Crystal & Symmetry & Case & Method & Remark & Result \\
\hline
Ba4Pb3O10 & I4/mmm & - & SOGGA & - & mean atomic volume 16.3 Å³ per atom \\
copper(II) molybdate-III & - & -3% biaxial strain in the (010) plane & HSE12 & not the ground state & computed bandgap energy 3.56 eV \\
AgCuF6 & R-3 & +2.4% biaxial strain in the (11-20) plane, other dimensions held & PBEsol+U & doubtful: a missing or small moment may come from starting with too little spin, or none & net spin moment 0.00 μB/atom \\
gold(I) fluoride & I41/amd & - & PBEsol & - & computed minimum direct energy gap 0.390 eV \\